We ran r2SCAN on an O atom (bonded to 1 In, 1 Ga and 1 Zn; 3.68 Å from the defect) at interstitial H (charge -1; as a hydroxyl; nearest metals In at 2.3 Å, Zn at 2.5 Å, In at 2.6 Å, Zn at 2.8 Å and In at 2.9 Å) in amorphous InGaZnO_x (In/Ga/Zn molar ratio 4/2/3) (remark: such values missed their lab check; a learned potential made the glass; metals trap two of the electrons, and in HSE06 such forms are almost never as stable as charge +1; includes a lasting rearrangement of the glass) and found that its C_Q (e²qQ/h) of ¹⁷O is 5.57 MHz and its electric field gradient asymmetry parameter is 0.30.

When the 36 Ga atoms in amorphous In-Ga oxide (In:Ga = 1:1) (defect-free, quenched sample 4) is calculated with r2SCAN (remark: such values missed their lab check; a learned potential made the glass), the mean absolute C_Q(⁷¹Ga) (all sites) is 15.3 MHz, the mean absolute value of C_Q (eQV_zz/h) for ⁷¹Ga in the 27 GaO4 units is 15.0 MHz and the mean absolute value of C_Q (eQV_zz/h) for ⁷¹Ga in the 8 GaO5 units is 16.4 MHz.

When a 4-layer stack of MoSe2 in AbA BcB CaC AbA stacking (sites lettered from the bottom, anions in capitals, doped by two symmetric gates, carriers at 300 K, atoms held fixed) is calculated with LDA (remark: not checked against measurements), the proportion of carriers residing in layer 3 from the bottom for a total sheet hole density of 1×10¹³ cm⁻² is 0.49, the proportion of carriers residing in layer 4 from the bottom for a total sheet hole density of 1×10¹³ cm⁻² is 0.24, the proportion of carriers residing in layer 1 from the bottom for a total sheet hole density of 0.3×10¹³ cm⁻² is 0.02, the proportion of carriers residing in layer 2 from the bottom for a total sheet hole density of 0.3×10¹³ cm⁻² is 0.21, the proportion of carriers residing in layer 3 from the bottom for a total sheet hole density of 0.3×10¹³ cm⁻² is 0.52 and the proportion of carriers residing in layer 4 from the bottom for a total sheet hole density of 0.3×10¹³ cm⁻² is 0.25.

When gaseous IrOI2 (name: diiodooxoiridium) is calculated with ωB97M-V//ωB97X-D3(BJ), the anion energy change on optimisation from the neutral molecule's geometry is -0.51 eV.

When the reaction W(CO)6 → W(CO)5* + CO at a full inhibitor layer of (dimethylamino)trimethylsilane (bound by SiMe3(NMe2) + H* → SiC3H9* + C2H7N; 2.8 per nm²) on amorphous SiO$_{2}$ with 4.1 OH per 100 Å² of surface (1.45 nm² cell) is calculated with ωB97M-V//r²SCAN+rVV10 (remark: not checked against measurements; one patch of a glass that a learned potential made; the slab has a lower form), the energy change of reaction from isolated reactants to adsorbed products is 0.86 eV and the ΔE, separated reactants → separated products is 0.96 eV.

We ran r2SCAN on Si:Al (Fd-3m, [Al] = 2.3×10²⁰ cm⁻³, 0.463% of Si sites) (periodic array of neutral dopants, at the undoped r2SCAN lattice, no spin-orbit coupling) (remark: not checked against measurements) and found that its valence-band shift ΔE$_{v}$ relative to the undoped crystal, aligned at the host cores is 0.049 eV, its unfolded weight at the valence band edge E$_{v}$ is 95 %, its percentage contribution of aluminum to the valence band maximum (VBM) is 1.5 %, its shift of the conduction band minimum on doping, referenced to the host atomic cores is 0.016 eV, its spectral weight retained by the conduction band edge is 99 % and its Al character at the bottom of the conduction band is 0.2 %.

When the gas-phase dissociative ionization e⁻ + SiCl(NMe2)2 → SiCl(NMe2)⁺ + NMe2 + 2 e⁻ is calculated with PBE0-D3(BJ)//ωB97X-D3(BJ) (remark: not checked against measurements), the thermochemical threshold at 0 K is 10.42 eV.

When Si–Si bond rupture on H₂O attack in aqueous medium (silicon represented by the cluster Si(SiH$_{3}$)(OH)$_{2}$–SiH$_{3}$) (3 further explicit waters, in pure water, direct path with no adduct) is calculated with DLPNO-CCSD(T)/CBS//B3LYP-D4 plus ωB97M-V/SMD solvation (remark: this method missed its lab check; the change with temperature is unreliable), the log10 of the per-bond transition state theory rate in s⁻¹ at 80 °C in pure H2O is -3.4 and the log10 of the per-bond transition state theory rate in s⁻¹ at 160 °C in pure H2O is -2.0.

We ran DD-PBE0 on H at an interstitial site in low-density amorphous InGaZnO$_{4}$, ρ = 5.24 g cm⁻³ (mean over sites, Fermi level at the conduction band minimum, against ½H2) (remark: a learned potential made the glass; not checked against measurements; some of its traps are shallow in r2SCAN, and may ionise in a larger cell) and found that its defect formation energy, q = -1 is -0.26 eV.

We ran RPBE//rev-vdW-DF2 on N-terminated ε-TaN(10$\bar{1}$1) covered with atomic oxygen (1.12 nm² cell) (remark: not checked against measurements; the surface itself rearranges; lies above a mixture of thinner and denser layers in rev-vdW-DF2; may be far too high, as forms that rebuild the surface were set aside) and found that its adsorbate formation energy averaged over the layer, 13.4 nm⁻², with the chemical potential set by O$_{2}$(g) is -2.74 eV.

When the aqueous cleavage of the Si-O bond of Si(OH)2-O in the ring Si(OH)2O(Si(OH)2O)3 (a cluster model of SiO2) by H3PO4 (3 further explicit waters, etchant at 1 mol/L, associative path) is calculated with LC-ωPBE-D3(BJ)/SMD//B3LYP-D4 (remark: this method missed its lab check), the Gibbs energy of activation at 25 °C taken as the largest increase from the reactants or any preceding minimum is 65.6 kJ/mol and the log10 of the Eyring rate constant per bond (s⁻¹) at 25 °C and 1 M etchant is 1.3.

We ran HSE06 + one-dimensional multiphonon theory on a B–vacancy defect pair (BSi–VSi) in 4H-silicon carbide (on the hexagonal site of Si and the hexagonal site of Si, net spin 1 μB at charge 0 and 0 μB at charge -1) (remark: the same atoms are lower as another defect; may be a broken-symmetry spin state; the spin is unsure; from an extrapolated curve; other routes probably dominate; such values missed their lab check badly, and real capture can be far faster) and found that its electron-capture cross section of the 0 charge state at 300 K, direct multiphonon process is 2.1e-22 cm², its electron-capture cross section of the 0 charge state at 150 K, direct multiphonon process is 2.4e-23 cm², its electron-capture cross section of the 0 charge state at 450 K, direct multiphonon process is 2.1e-21 cm², its electron trapping coefficient at 300 K via direct multiphonon emission, trap charge state 0 prior to capture is 4.1e-15 cm³/s and its E$_{σ}$ for electron capture near 300 K, initial charge state q = 0 is 0.13 eV.

We ran LDA on r²SCAN+rVV10 geometries on a free-standing (001) slab of polar orthorhombic (Pca21) ZrO$_{2}$ with 6 cation layers (polar axis c, 1×2 cell, with 3 × (F⁻ added on the positive face and O replaced by F on the negative face) per 53 Å² cell) (remark: not checked against measurements; includes the effect of the field from its faces' net charge) and found that its excess energy normalised to surface area, averaged over both sides, taking the crystal and free HF and H$_{2}$O at 0 K as zero is 0.553 J m-2 and its energy above the monoclinic bulk (space group P21/c), with HF and H$_{2}$O referenced to the free molecules at 0 K is 193.7 meV per cation.

We ran DD-RSH-CAM on a F interstitial defect (F$_{\mathrm{i}}$) in cubic magnesium oxide (#225) (remark: the guest may have taken a host atom's site; this charge state isn't settled) and found that its nearest-neighbour distance d$_{NN}$ of F (neighbour: Mg), charge +2 is 2.10 angstrom.

We ran optB88-vdW//rev-vdW-DF2 on the reaction cyclo[C(CH2CH3)CH2CH2CH2CH2]* → cyclo[C(CH2CH3)CH2CH2CH2CH]* + H* on Rh(111) (remark: the same calculation in rev-vdW-DF2 missed its lab check) and found that its E$_{TS}$ − E$_{IS}$, with the adsorbed reactant as initial state is 0.24 eV.

When a Cl interstitial defect (Cl$_{\mathrm{i}}$) in monoclinic Al$_{7}$N$_{8}$Sc (#8) (an ordered alloy, in the growth that favours it most, with chemical potentials relative to the elements of -2.15 eV for Cl) is calculated with r²SCAN with HSE06 band edges (remark: a lower state may be missing; not converged with the cell's size; the host itself is unstable; the chemical potentials are unsure; the guest may have taken a host atom's site; not checked against measurements), the formation energy at the VBM for charge state +2 is 3.37 eV.

We ran transition-state theory with Eckart tunneling on ωB97M-V//ωB97X-D3(BJ) on the vapor-phase conversion of MoCl$_{4}$ into MoH(OH)Cl$_{4}$ via H$_{2}$O oxidative addition (remark: this method missed its lab check on rates; needs a change of spin, so may be far slower; may be far slower at low pressure) and found that its log10(k$_{∞}$/cm³ molecule⁻¹ s⁻¹) at 100 °C on the singlet surface is -44.8, its log10(k$_{∞}$/cm³ molecule⁻¹ s⁻¹) at 200 °C on the singlet surface is -38.2, its log10(k$_{∞}$/cm³ molecule⁻¹ s⁻¹) at 300 °C on the singlet surface is -33.9 and its log10(k$_{∞}$/cm³ molecule⁻¹ s⁻¹) at 400 °C on the singlet surface is -30.7.

When the (111) intrinsic stacking fault in a zinc-blende Cd$_{0.917}$Zn$_{0.083}$Te random alloy (without segregation) is calculated with PBEsol on r²SCAN geometries (remark: the same calculation in r2SCAN missed its lab check), the stacking-fault energy γ$_{SF}$ is 12.2 mJ/m².

We ran harmonic transition-state theory on rev-vdW-DF2 on the dissociation of adsorbed MoOI$_{2}$ into adsorbed MoOI and I on Mo(321) (remark: this method missed its lab check on barriers; a bond is so stretched that an adsorbate may be little more than its pieces) and found that its log₁₀ of the forward rate constant k$_{f}$ (s⁻¹) at 200 °C is 11.4, its log₁₀ of the forward rate constant k$_{f}$ (s⁻¹) at 300 °C is 11.5 and its log₁₀ of the forward rate constant k$_{f}$ (s⁻¹) at 400 °C is 11.6.

When o-ZrO$_{2}$ (Pca2₁, polar) with 3.12% of O sites vacant and uncompensated ((001) film at 0% biaxial strain, Zr32O62 cell, single domain, axis 1 the long one and 3 along the polarization as counted from fluorite) is calculated with PBEsol (remark: not checked against measurements), the e33 piezoelectric coefficient is -1.92 C m⁻², the e31 piezoelectric coefficient is -1.37 C m⁻², the e32 piezoelectric coefficient is -1.72 C m⁻², the e15 piezoelectric coefficient is -0.23 C m⁻² and the e24 piezoelectric coefficient is 0.76 C m⁻².

We ran rev-vdW-DF2//r²SCAN+rVV10 on the reaction O-H* + RuO4 → O* and (RuO4·H)* on native copper oxide modeled as Cu$_{2}$O(100) with 5.6 bridging OH nm⁻² (1.43 nm² cell) (remark: r2SCAN+rVV10 missed its lab check on barriers) and found that its saddle-point energy relative to the isolated reactants is -0.87 eV.

When Ti(OMe)4 adsorbed on bare Ir(111) (coverage 0.98 per nm², intact) is calculated with vdW-DF2, the shortest Ti-Ir bond length between adsorbate and surface is 2.52 angstrom.

We ran CCSD(T)//PBE0-D3(BJ) on the gas-phase reaction AlH2I → AlHI + H (remark: not checked against measurements) and found that its enthalpy of bond dissociation at 298 K is 346.2 kJ/mol.

We ran r²SCAN with HSE06 band edges on an Ir substitutional (IrSi) in silicon-I (in the growth that favours it most, with chemical potentials relative to the elements of -1.78 eV for Ir and 0 eV for Si) (remark: the defect may not keep this charge in a larger cell; not checked against measurements) and found that its formation energy at the VBM for charge state -2 is 5.05 eV.